Simulation summary

[a mean-field microkinetic model on RPBE//rev-vdW-DF2 (worse than guessing on published processes)] thermal ALD of Ir on Ir(111) from Ir(CH2CHCH2)(CO)3, then O2, doses: 10 Pa for 2 s then 100 Pa for 10 s, with 5 s purges (remark: this model missed its lab check; the model has no sink for the precursor's carbon, so any that stays limits growth; etching, with solid C favoured; that may be false, as this functional puts deposition too far uphill; etching may be this functional's error): net Ir growth per cycle (100 °C) = -34 atoms/nm², net Ir growth per cycle (200 °C) = -1300 atoms/nm²